We ran PBE on cubic Br6K2Pt and found that its calculated minimum direct band gap is 1.170 eV.
When a neutral Cu vacancy (8-fold site) in CaCu5 (P6/mmm) (36-atom cell) is calculated with PBEsol, the average outward breathing displacement of the defect's nearest neighbours is -0.002 Å and the largest displacement magnitude among host-lattice atoms is 0.037 Å.
When the point defect Sb_S (site 4 of 4) in Mo3S8W (Pmm2, orthorhombic) (on 1 of 16 sublattice sites) is calculated with PBE (remark: doubtful: the moment doesn't fit the electron count, so bands are partly filled on this k-mesh), the net spin magnetic moment per cell is 0.859 μ_B and the largest atomic spin magnetic moment is 0.233 μ_B.
When the (100) surface of rutile VO2 (P42/mnm) (4.6 Å film) is calculated with PBE (remark: doubtful), the D(E) averaged from about 0.2 eV below to about 0.2 eV above EF is 0.970 states/eV per atom.